Calculated properties

orthorhombic AlSiCN (space group Pmn2_1)
functional: HSE06 hybrid DFT
atomic volume: 10 A^3/atom

cubic B2O3 (space group I2_13)
functional: r2SCAN meta-GGA
total magnetic moment per atom: 0.0 μB per atom

rhombohedral CuBeCoO3 (space group R3m)
functional: r2SCAN+U
atomic volume: 9 A^3/atom

orthorhombic MgCd2As2 (space group Ibca)
functional: r2SCAN meta-GGA
ΔH_f: -0.4 eV atom⁻¹

rhombohedral K3C4S (space group R-3m)
functional: r2SCAN+rVV10
lowest Drude plasma frequency in any crystal direction: 0.02 eV
largest plasma energy ħω_p along any direction: 2.88 eV
plasma energy along the a direction: 2.88 eV
plasma frequency along the b axis: 2.88 eV
ω_p (E ∥ c): 0.02 eV
r.m.s. velocity on the Fermi surface: 5.84 10⁵ m/s

rhombohedral Cs2NaCoPd3Te6 (0001) (space group R-3m), without spin polarization
functional: r2SCAN meta-GGA
remark: may be polar
surface formation energy: 0.3 J/m^2

Zn3BeSe4 (space group I-42m), (102) surface
functional: r2SCAN+rVV10
surface formation energy: 0.6 J/m^2

RbNbO3 (space group P4mm)
functional: r2SCAN, for one domain at 0 K
absolute c-axis piezoelectric strain coefficient d_33: 33.5 pC/N

orthorhombic Y3InTe6 (space group Cmc2_1), temperature: 900, bands: hse06, carriers: holes, doping: 19
functional: phonons at Γ and the response to a field (r2SCAN+rVV10)
static relative permittivity supplied to AMSET: 14.9
effective polar-mode energy E_po: 21 meV

orthorhombic TiB2O5 (space group Amm2)
functional: r2SCANh
ΔH_f: -2.7 eV atom⁻¹

tetragonal MnAg3 (110) (space group P4/nmm)
functional: r2SCAN meta-GGA
surface formation energy: 1.2 J/m^2

rhombohedral Ti7N (space group R-3)
functional: r2SCAN meta-GGA
atomic volume: 16 A^3/atom